Simulation summary

When the (11-20) surface of AuCuSnBi (space group P3m1) (8.7 Å film) is calculated with r2SCAN, the mean distance to the nearest neighbour is 2.664 Å, the distance between the film's outermost nuclei is 6.790 Å and the shortest distance between two atoms is 2.626 Å.